Computed values

wurtzite AlN [P6₃mc], oxygen at an interstitial site, charge -1, spin 1/2, about Cs symmetry, nucleus: Al with 4 N at 1.84 to 1.89 Å, 3.68 Å from the atom with the most spin, mean of 2 alike; hybrid DFT (HSE06) (remark: this charge is never the stable one; the isotropic part lacks core polarization); isotropic ²⁷Al hyperfine coupling a: 1.46 MHz; axial ²⁷Al hyperfine coupling b (A∥ = a + 2b): 1.04 MHz
Si0.5Ge0.5(100)-(2×1), with one H on each dimer atom, then modified (H replaced by F: 0.8 per nm²), recoil ejection of F from the surface, kick along the outward normal to the F atom, which has 1 F-Si bond to the surface and lies 0.06 Å below the highest atom, 1.22 nm² cell at 0 K; DFT (r2SCAN); length of its F-Si bond to the surface (before the kick): 1.62 Å; Bader charge of the kicked F (before the kick): -0.86 e